Computed values

Q: What does PBEsol give for PbSn4SeTe4 (I4/mmm)?
A: The elastic constant C33 is 132.3 GPa, the elastic constant C44 is 14.69 GPa and the Poisson's ratio ν_H in the Hill approximation is 0.258.

Q: What does LDA give for the (110) facet of TaVC2 (P4/mmm) (8.6 Å thick) (remark: doubtful: it includes the strain energy of another functional's geometry)?
A: The surface formation energy is 1.8 J/m^2.

Task: estimate the PET-OMAD-S (machine-learned potential) result for Ga3AlO6 (Cm).
Answer: modulus of rigidity (Hill average) 79.74 GPa, Young's modulus (Voigt–Reuss–Hill average) 207.0 GPa and ΔH_mix relative to Ga2O3 (C2/m) and Al2O3 (C2/m) -3.605 meV atom⁻¹

Task: estimate the PBE result for the Ge_i^0 defect in PbSi2Ge3 (P3m1) (24 atoms per supercell, pure elements as reference).
Answer: formation energy 0.9 eV

Q: What does GFN1-xTB (tight binding) give for B substituting for C (site 1 of 2) in Si5C4Ge (Imm2) (25% B)?
A: The density of states within about 0.4 eV of the Fermi energy is 0.160 states/eV per atom.

Q: What does PBEsol give for the (100) facet of NbTaTe8 (P422) (6.5 Å thick)?
A: The average distance from each atom to its closest neighbor is 2.852 Å, the slab thickness between the outermost nuclei is 4.293 Å and the separation of the closest pair of atoms is 2.822 Å.

Q: What does MACE-MPA-0 (machine-learned potential) give for NiTiGe (Pnma)?
A: The V/N is 14 Å³ per atom.

Q: What does PBE give for the (11-20) surface of HfMoN2 (P-6m2) (7.4 Å film)?
A: The density of states within about 0.2 eV of the Fermi energy is 0.560 states/eV per atom.